Computed values

| formula | space group | case | theory | remark | electron affinity [eV] | measured |
|---|---|---|---|---|---|---|
| diamond (carbon) | - | (111) face, 10.3 Å thick hydrogen-passivated film | PBE0@PBE | - | 0.43 | - |
| BP (boron phosphide) | - | slab model of the (110) surface, approximately 10 Å thick, with As on the outermost P sites | HSE06@PBE | - | 4.31 | - |
| ordered WSe1.5Te0.5 | C2/m, #12 | 2D slab, 1L nanosheet | HSE06@PBE | doubtful | 3.34 | - |
| quartz (silica) | P3121, #152 | (0001) face, 9.1 Å thick film | DFT-PBE | - | 4.62 | SiO2 (phase not stated): electron affinity 0.9 eV |